Computed values

ωB97M-V/SMD//B3LYP-D4 gives the HF + SiH2(SiH3)2 reaction yielding SiH2F(SiH3) + SiH4 in water (undissociated molecules at 1 mol/L in pure water, no explicit solvent) (remark: checked against only a few measurements; the continuum hydrates HF too weakly) a ΔG at 25 °C of -104.9 kJ/mol and a reaction electronic energy of -98.1 kJ/mol. transition-state theory on rev-vdW-DF2//r2SCAN+rVV10 gives the reaction N-H* + GeCl4 → N-GeCl3* + HCl on a-Si3N4 slab terminated by NH2 (4.3 nm⁻²) and NH (4.3 nm⁻²) (1.16 nm² cell, gas at 10 Pa) (remark: this method missed its lab check on sticking probabilities; its edge-sharing tetrahedra may be unusually reactive; one patch of a glass that a learned potential made; the slab has a lower form) a log10 of the reactive sticking coefficient at 250 °C of -3.0. rev-vdW-DF2 gives MeCpH adsorbed on bare Cu(111) (coverage 1.14 per nm², intact) a d_min(C_ads-Cu_surf) of 2.33 Å. a collision-limit estimate on CCSD(T)//PBE0-D3(BJ) with Lindemann falloff predicts that the gas-phase reaction H2 → 2 H (remark: not checked against measurements) has a common logarithm of an upper bound to k in s⁻¹ at 300 °C, N2 bath gas at 100 Pa of -31.9. ωB97M-V//ωB97X-D3(BJ) predicts that gaseous PH(OiPr) (name: hydrido(isopropoxo)phosphorus) (remark: not checked against measurements) has an electron affinity (adiabatic) of 0.84 eV. r2SCAN on r2SCAN+rVV10 geometries gives a surface O atom (bonded to Si, and to Hf of the adsorbate; level with the adsorbate-free surface's top heavy atom) beside the adsorbed product of the step O-Hf(MeCp)2(OMe)* + O3 → O-Hf(MeCp)(OMe)(MeCpO3)* (earlier: Hf(MeCp)2Me(OMe) binds at O-H and loses Me as CH4) on (101)-oriented α-cristobalite SiO2 with a single-silanol surface concentration of 4.9 × 10¹⁴ cm⁻² (coverage 0.61 per nm²) (remark: the product may have lower forms) a Bader atomic charge q(O) in the electronic ground state of -1.45 e and a QTAIM charge of O in the presence of the core hole, including the hole's charge of -0.82 e. PBEsol ΔSCF on r2SCAN+rVV10 geometries predicts that an In atom (bonded to 3 C, and to O of the surface) of intact adsorbed InMe3 on O-terminated TiN(111) (1 ML of O on the sites of the next N layer, with H on one third of the O atoms) (coverage 1.08 per nm²) (remark: not checked against measurements; an idealized termination; the hole is probably overscreened in this small cell) has a core-level In 3d5/2 binding-energy shift (relative to In bonded to 3 C in gaseous InMe3, after adding the adsorbate-free surface's work function) of -2.62 eV. r2SCAN-D4//PBE0-D3(BJ) predicts that the gas-phase reaction Rh(Me-amd)(C2H4)2 + H2 → RhH(C2H4)2 + HMe-amd (Me-amd: N,N'-dimethylacetamidinato) (remark: not checked against measurements) has a ΔH_rxn at 298 K of 94.9 kJ/mol. ωB97M-V//ωB97X-D3(BJ) gives the gas-phase dissociation GeMe(NH2)2 → Ge(NH2)2 + CH3 (remark: not checked against measurements) a bond cleavage energy at 0 K of 0.98 eV. binary-encounter-Bethe (BEB) theory on Hartree-Fock orbitals with an ωB97M-V threshold predicts that gaseous InF2(NH2) (name: amidodifluoroindium) (remark: not checked against measurements) has a peak electron-impact total ionization cross section (TICS) of 7.78 Å² and an electron energy at the ionization cross section maximum of 106 eV. rev-vdW-DF2 predicts that HN(CH3)2 adsorbed on Co(0001) (remark: this method missed its lab check on binding energies) has a harmonic Gibbs free energy of adsorption at 10 Pa and 200 °C of 0.19 eV, a harmonic Gibbs free energy of adsorption at 10 Pa and 300 °C of 0.44 eV and a harmonic Gibbs free energy of adsorption at 10 Pa and 400 °C of 0.69 eV. LAK on r2SCAN geometries gives a Zn atom (bonded to 5 O; to 4 O without the defect; 3.97 Å from the defect) at interstitial H (charge -1; as a hydroxyl; nearest metals Zn at 2.4 Å, In at 2.4 Å, In at 2.8 Å, Zn at 3.0 Å and In at 3.0 Å) in amorphous In-Zn mixed oxide with a molar In-to-Zn ratio of 1:2 (remark: such values missed their lab check; a learned potential made the glass; it may ionize in a larger cell; metals trap two of the electrons, and in HSE06 such forms are almost never as stable as charge +1; the sign means little, as η is near 1) a C_Q(⁶⁷Zn) of 21.1 MHz.